Calculated properties

Within DD-PBE0, an O vacancy binding two H atoms in amorphous In-Zn-O (In:Zn = 5:1) (site-averaged, EF at the CBM, relative to ½O2 and ½H2) (remark: a learned potential made the glass; not checked against measurements) is found to have a formation energy in charge state +2 of 1.72 eV and a formation energy in charge state 0 of 3.59 eV. Si(CH3)2 adsorbed on the W(110) surface was studied in rev-vdW-DF2 (remark: this method missed its lab check), where its ΔEf (vs. CH4(g), SiH4(g), H2(g)) equals -0.80 eV.